{"formula": "K2TaSbO6", "sg": "P4/mmm", "xc": "DFT-PBEsol", "volume [Å³ per atom]": 12.6}
{"formula": "TiIrO4", "sg": "I-4m2", "case": "ε_[110] = -1%, uniaxial", "xc": "SCAN", "D(E) averaged from about 0.2 eV below to about 0.2 eV above EF [states/eV per atom]": 0.556}
{"formula": "In4Se3S", "sg": "P-6m2", "xc": "PBE+D3(BJ)", "average electron effective mass [m_0]": 0.09}
{"formula": "YLuTa2O8", "sg": "P2", "case": "+2.4% equibiaxial strain in (010)", "xc": "HSE06@PBE", "calculated bandgap energy [eV]": 5.94}
{"formula": "Cu2Ti3TeP6O24", "sg": "R3", "case": "+3% equibiaxial strain in (0001)", "xc": "DFT-PBEsol", "calculated min. direct gap [eV]": 0.758}
{"formula": "Mg2Sb", "sg": "Fm-3m", "case": "using the Mg2Pb cell parameters", "xc": "DFT-PBEsol", "D(E) averaged from about 0.2 eV below to about 0.2 eV above EF [states/eV per atom]": 0.659, "mean Fermi speed [10⁵ m/s]": 7.794}
{"formula": "WMoS4", "case": "sheet, -1.5% uniaxial strain along a shortest lattice vector", "xc": "DFT-HSE06", "VBM depth below vacuum [eV]": 6.22}
{"formula": "Cu2TlSe2O10", "sg": "C2/m", "case": "+1.5% biaxial strain in the (001) plane", "xc": "DFT (LDA)", "volume [Å³ per atom]": 13.4}
{"formula": "CdMnSSe", "sg": "R3m", "xc": "DFT-r2SCAN", "net magnetization [Bohr magnetons per atom]": 0.00}
{"formula": "LaY5Al2O12", "sg": "Cm", "case": "+3.38% shear deformation between [001] and [010]", "xc": "DFT-PBEsol", "strain energy Es [meV atom⁻¹]": 2.627, "shear stress τ [GPa]": 1.878}
{"formula": "Fe6GaSb", "sg": "P-6m2", "case": "FM ordering", "xc": "DFT-r2SCAN", "net magnetization [Bohr magnetons per atom]": 1.93}
{"formula": "Li2PdIn", "sg": "F-43m", "xc": "DFT-PBE", "calculated bandgap energy [eV]": 0.00}
{"formula": "PbSn4S5", "sg": "I4/mmm", "case": "-1% uniaxial strain along [001]", "xc": "DFT-PBEsol", "strain energy Es [meV atom⁻¹]": 1.213, "longitudinal stress in uniaxial tension (+) or compression (−) [GPa]": -1.579}
{"formula": "RhO2", "sg": "I41/amd", "xc": "DFT-r2SCAN", "D(E) averaged from about 0.2 eV below to about 0.2 eV above EF [states/eV per atom]": 0.737}
{"formula": "C11Si", "sg": "Cm", "xc": "rev-vdW-DF2", "average electron effective mass [m_0]": 0.65}
{"formula": "Rb2BrI", "sg": "P4/mmm", "xc": "DFT-r2SCAN", "formation energy [eV/atom]": -1.96}